Computed values

## amorphous SiO2 with 1.4 × 10¹⁴ free OH groups/cm², etch step (*O)SiF3 + HF(g) → *OH + SiF4(g) (HF breaking the last Si-O back bond, with a neighbouring group of the surface as the proton's relay; once the site has reacted with 2 HF), surface Si with pre-reaction bonds to F of 1.56, 1.57 and 1.58 Å and to O of 1.59 Å, of which the 1.59 Å one breaks, lateral cell area 1.45 nm²
HSE06-D3(BJ)//r2SCAN+rVV10 results
remark: not checked against measurements; one patch of a glass that a learned potential made; one site of one small amorphous model; the surface is metastable, as it has a lower form
adsorption energy before reaction (negative if bound): -0.43 eV
reaction energy (from the separated reactants to the separated products): 0.11 eV
reaction energy (from the separated reactants to the adsorbed products, before desorption): -0.40 eV
desorption energy of the gaseous product: 0.52 eV

## Si(111), with one Cl on each top Si atom, etch step F(g) → F (on the site's own Si), with none of the surface's bonds parted (the first reaction of F• near the Si-Si back bond of (*Si)3SiCl), 1.15 nm² cell
r2SCAN+rVV10 results
remark: not checked against measurements; the gas has taken charge in one state, which semilocal DFT tends to put too low
adsorption energy before reaction (negative if bound): -0.50 eV